First-principles data

Crystal & Symmetry & Case & Functional & Result & experiment \\
\hline
cubic Ag26 Cu1 F27 & Fm-3m, cubic & - & r2SCAN & density ρ 7.06 g/cm^3; formation energy ΔEcp relative to the most competing phases 35 meV/atom; energy of cohesion 3.03 eV atom⁻¹; DOS at EF 0.21 per eV per atom & - \\
hexagonal Al1 Ce1 Ni1 & P-62m, hexagonal & - & r2SCAN & density ρ 6.84 g/cm^3; formation energy ΔEcp relative to the most competing phases -25 meV/atom; energy of cohesion 4.62 eV atom⁻¹; DOS at EF 0.64 per eV per atom & - \\
Co3Cr4(PO4)6 & P-1 & - & r2SCAN+U & density ρ 3.96 g/cm^3; formation energy ΔEcp relative to the most competing phases -8 meV/atom & - \\
cubic Ho1 Pt6 Zr1 & Fm-3m, cubic & - & r2SCAN & density ρ 17.88 g/cm^3; formation energy ΔEcp relative to the most competing phases 7 meV/atom; DOS at EF 0.41 per eV per atom & - \\
hexagonal Be2 Mn1 & P6_3/mmc, hexagonal & - & r2SCAN & density ρ 4.32 g/cm^3; formation energy ΔEcp relative to the most competing phases -116 meV/atom; energy of cohesion 3.85 eV atom⁻¹; DOS at EF 0.19 per eV per atom & density 4.494 g/cm³ (X-ray density) \\
pyrochlore Gd2Zr2O7 & - & - & r2SCAN+rVV10 & density ρ 6.90 g/cm^3; formation energy ΔEcp relative to the most competing phases 18 meV/atom; energy of cohesion 7.47 eV atom⁻¹ & - \\
hieratite (K2SiF6) & - & - & r2SCAN+rVV10 & density ρ 2.93 g/cm^3; formation energy ΔEcp relative to the most competing phases 5 meV/atom; energy of cohesion 4.79 eV atom⁻¹ & density 2.665 g/cm³ (cubic, 290 K) \\
triclinic As7 Bi24 Ru1 S48 & P1, triclinic & - & r2SCAN+rVV10 & density ρ 5.90 g/cm^3; formation energy ΔEcp relative to the most competing phases 66 meV/atom; energy of cohesion 3.30 eV atom⁻¹ & - \\
Pd4Cu5 & I4/mmm & - & r2SCAN & density ρ 10.44 g/cm^3; formation energy ΔEcp relative to the most competing phases 42 meV/atom; energy of cohesion 4.07 eV atom⁻¹; DOS at EF 0.48 per eV per atom & - \\
rhombohedral Mg1 Se1 Te1 Zn1 & R3m, rhombohedral & - & r2SCAN+rVV10 & density ρ 4.51 g/cm^3; formation energy ΔEcp relative to the most competing phases 38 meV/atom; energy of cohesion 3.14 eV atom⁻¹ & - \\
trigonal O2 Sn3 Sr9 & P-3m1, trigonal & - & r2SCAN & density ρ 4.57 g/cm^3; formation energy ΔEcp relative to the most competing phases 49 meV/atom; energy of cohesion 3.58 eV atom⁻¹ & - \\
trigonal Mg1 Sb4 Te7 & P-3m1, trigonal & - & optB86b-vdW & density ρ 6.14 g/cm^3; formation energy ΔEcp relative to the most competing phases 2 meV/atom & - \\
tetragonal B2 C1 S1 & P-4m2, tetragonal & - & r2SCAN+rVV10 & density ρ 3.11 g/cm^3; energy of cohesion 6.04 eV atom⁻¹ & - \\
orthorhombic Cd1 Ho1 Rb1 Se3 & Cmcm, orthorhombic & - & r2SCAN+rVV10 & density ρ 5.70 g/cm^3; formation energy ΔEcp relative to the most competing phases 23 meV/atom & - \\
Y2TiN & Immm & no spin & r2SCAN & density ρ 4.73 g/cm^3; energy of cohesion 5.37 eV atom⁻¹; DOS at EF 0.672 per eV per atom & - \\
triclinic As8 Ge17 P24 Zn15 & P1, triclinic & spin-unpolarized & r2SCANh & density ρ 4.49 g/cm^3 & - \\